Within r2SCAN ΔSCF on r2SCAN+rVV10 geometries, a Ni atom (in C5H5Ni; bonded to 5 C, and to 3 Si of the surface) of the adsorbed product of the step Si-H* + NiCp2 → Si-Ni(C5H5)* + CpH on 2×1-reconstructed Si(100) slab with both atoms of every dimer singly H-terminated (surface concentration Γ = 0.85 nm⁻²) (remark: not checked against measurements; the product may have lower forms; less sure for a transition metal in a compound) is found to have a ΔBE(Ni 2p3/2) vs. gas-phase Ni(CO)4 (reference Ni bonded to 4 C) of -3.67 eV, an initial-state term of ΔEB(Ni 2p3/2) relative to Ni attached to 4 C in Ni(CO)4 gas of -1.63 eV and a final-state contribution to the Ni 2p3/2 core-level shift relative to Ni bonded to 4 C in gas-phase Ni(CO)4 of -2.04 eV.
Within r2SCAN ΔSCF on r2SCAN+rVV10 geometries, a surface Ni atom (bonded to 4 Si, and to I and Hf of the adsorbate; 0.3 Å above the adsorbate-free surface's top heavy atom) beside intact adsorbed HfI4 on bare Pnma-NiSi(010) (shortest cell edge along b) (surface concentration Γ = 0.89 nm⁻²) (remark: its lab check passed, but had no case like this; the thin slab distorts; the surface is metastable, as it has a lower form; partly dissociated, with a bond stretched by over 18%; at best metastable, as a reacted form is lower) is found to have a Ni 2p3/2 binding energy shift relative to the substrate peak of -0.64 eV, an initial-state component of the Ni 2p3/2 binding energy shift with respect to the substrate line of -0.61 eV and a Ni 2p3/2 core-level shift from the substrate line (final-state part only) of -0.03 eV.